Simulation summary

clean (0001) surface of ruthenium, reaction HfCp(NMe2)3 → Hf(C5H5)(NMe2)2* + NMe2* (HfCp(NMe2)3 = (cyclopentadienyl)tris(dimethylamido)hafnium) at a full inhibitor layer of 1,3-dimethylimidazol-2-ylidene (bound by IMe → C5H7N2* + ½ H2; 3.8 per nm²), less one molecule per cell,, 1.57 nm² cell
functional: rev-vdW-DF2//r²SCAN+rVV10
remark: not checked against measurements
transition-state energy referenced to the reactants at infinite separation: 2.04 eV
Ea from the adsorbed state: 2.99 eV
ΔETS = ETS(with inhibitor) − ETS(without inhibitor), best site on each surface: 3.82 eV

bare Cu(111), reaction Hf(NMe2)4 → Hf(NMe2)3* + NMe2* (Hf(NMe2)4 = tetrakis(dimethylamido)hafnium) at a full inhibitor layer of pyridine (bound by pyridine → C5H4N* + ½ H2; 4.7 per nm²), 1.48 nm² cell
functional: rev-vdW-DF2//r²SCAN+rVV10
remark: not checked against measurements; from a constrained structure, not a true saddle; the inhibitors move aside, over an unknown barrier
transition-state energy referenced to the reactants at infinite separation: 3.80 eV
Ea from the adsorbed state: 4.35 eV

amorphous Si3N4, surface groups: 4.3 NH2/nm² + 4.3 NH/nm², reaction [C6H5S]* + Ru(tmm)(CO)3 → [C6H5S]Ru(tmm)(CO)2* + CO (Ru(tmm)(CO)3 = tricarbonyl(trimethylenemethane)ruthenium) at a full inhibitor layer of benzenethiol (bound by PhSH + NH2* → C6H5S* + NH3; 3.4 per nm²), 1.16 nm² cell
functional: optB88-vdW//r²SCAN+rVV10
remark: not checked against measurements; a higher saddle may lie on the way; an unconfirmed saddle; its edge-sharing tetrahedra may be unusually reactive; one patch of a glass that a learned potential made; the slab has a lower form
transition-state energy referenced to the reactants at infinite separation: 2.38 eV
Ea from the adsorbed state: 3.02 eV

amorphous SiO2 with 4.1 OH/nm², reaction O-H* + SiH3(NiPr2) → O-SiH2(NiPr2)* + H2 (SiH3(NiPr2) = (diisopropylamino)silane), 1.45 nm² cell
functional: optB88-vdW//r²SCAN+rVV10
remark: r2SCAN+rVV10 missed its lab check on barriers; one patch of a glass that a learned potential made; the slab has a lower form
transition-state energy referenced to the reactants at infinite separation: 0.16 eV

amorphous Al2O3 with 7.2 OH/nm², reaction [C4H9O3P]H* + MoCl5 → [C4H9O3P]MoCl4* + HCl at a full inhibitor layer of butylphosphonic acid (bound by BuPO3H2 + OH* → PC4H10O3* + H2O; 5.4 per nm²), 1.11 nm² cell
functional: HSE06-D3(BJ)//r²SCAN+rVV10
remark: not checked against measurements; from a constrained structure, not a true saddle; one patch of a glass that a learned potential made; the reference layer relaxed to a lower form; the slab has a lower form; the true top may be higher
transition-state energy referenced to the reactants at infinite separation: 1.21 eV
Ea from the adsorbed state: 1.82 eV

amorphous HfO2 with 6.7 OH/nm², reaction [C5H7O2]* + Hf(OtBu)4 → OtBu* + [C5H7O2]Hf(OtBu)3* (Hf(OtBu)4 = tetrakis(tert-butoxo)hafnium) at a full inhibitor layer of acetylacetone (enol) (bound by Hacac + OH* → C5H7O2* + H2O; 3.3 per nm²), 1.19 nm² cell
functional: ωB97M-V//r²SCAN+rVV10
remark: not checked against measurements; a higher saddle may lie on the way; an unconfirmed saddle; one patch of a glass that a learned potential made
transition-state energy referenced to the reactants at infinite separation: 2.09 eV

ZrO2 glass, reaction Zr-O + H2O → Zr-OH + H-O of one molecule with one Zr-O bond, at one 2.02 Å bond picked as typical, with the attacked Zr bonded to 7 O, and the leaving O to 3 Zr at angles of 107° and 145° to the bond
functional: rev-vdW-DF2 on r²SCAN+rVV10 geometries
remark: barely checked against measurements; a learned potential made the glass; other bonds change too; probably about 0.2 eV too low, to judge by coupled cluster on molecules; the search is unsure in glasses with a metal; the attacked bond doesn't fully break
reaction barrier measured from the free molecule and the empty glass: 1.53 eV

clean (110) surface of tungsten, reaction Hf(NMe2)4 → C8H23HfN4* + H* (by C-H scission; Hf(NMe2)4 = tetrakis(dimethylamido)hafnium) at a full inhibitor layer of pyridine (bound by pyridine → C5H4N* + ½ H2; 4.7 per nm²), less one molecule per cell,, 1.48 nm² cell
functional: optB88-vdW//r²SCAN+rVV10
remark: not checked against measurements; the inhibitors move aside, over an unknown barrier
transition-state energy referenced to the reactants at infinite separation: 0.60 eV
Ea from the adsorbed state: 1.64 eV
ΔETS = ETS(with inhibitor) − ETS(without inhibitor), best site on each surface: 3.53 eV
ΔE_rxn (separated reactants → adsorbed products): 0.29 eV

TiN (100), bare, reaction [C4H9O3P]H* + Ru(EtCp)(dmpd) → [C4H9O3P]Ru(EtCp)* + Hdmpd (Ru(EtCp)(dmpd) = (2,4-dimethylpentadienyl)(ethylcyclopentadienyl)ruthenium) at a full inhibitor layer of butylphosphonic acid (bound by BuPO3H2 → PC4H10O3* + ½ H2; 5.6 per nm²), 1.78 nm² cell
functional: rev-vdW-DF2//r²SCAN+rVV10
remark: not checked against measurements; from a constrained structure, not a true saddle
transition-state energy referenced to the reactants at infinite separation: 8.57 eV